Within r2SCAN, Rb3Li2HgF8 in P-3m1 is found to have a magnetic moment of 0.07 μB/atom.

tetragonal Ti<sub>4</sub>CrFe<sub>3</sub> in P4/mmm was studied in r2SCAN, where its magnetic moment equals 0.00 μB/atom.

Within r2SCAN+rVV10, Rb2ScPaSe4 in P2/m is found to have a magnetic moment of 0.00 μB/atom.

Within r2SCAN+rVV10, orthorhombic OsBr<sub>2</sub>Cl<sub>2</sub> in Cmmm is found to have a magnetic moment of 0.00 μB/atom.

monoclinic FeSn(PO<sub>4</sub>)<sub>2</sub> in P2<sub>1</sub>/m was studied in r2SCAN+U, where its magnetic moment equals 0.00 μB/atom.

Within r2SCAN+U, triclinic Mg<sub>2</sub>MnNbO<sub>6</sub> in P1 is found to have a magnetic moment of 0.00 μB/atom.

Within r2SCAN, La6Ti3S14 in P3 is found to have a magnetic moment of 0.00 μB/atom.

trigonal Mg<sub>4</sub>NiO<sub>4</sub>(OH)<sub>2</sub> in P-3m1 was studied in r2SCAN+U+rVV10, where its magnetic moment equals 0.15 μB/atom.